Task: estimate the r²SCAN+U result for V₂Ni₂SrO₈ (I4₁cd) (at a temperature of 600 K).
Answer: frequency below which heat is carried (50%) 51 cm-1 and frequency below which heat is carried (90%) 248 cm-1